Calculated properties

At the EAM (force field) level, Al2PtCoMo12 (Fm-3) shows a mean atomic volume of 16.1 Å^3/atom.

At the DFT-LDA level, Mg3Li (Fm-3m) shows a mean atomic volume of 20.4 Å^3/atom.

According to DFT-LDA, Ni2SeTe (P4mm) has a mean atomic volume of 17.3 Å^3/atom.

At the PBE+D3(BJ) level, ordered SnS0.5Se1.5 (Pm) shows a mean atomic volume of 24.8 Å^3/atom.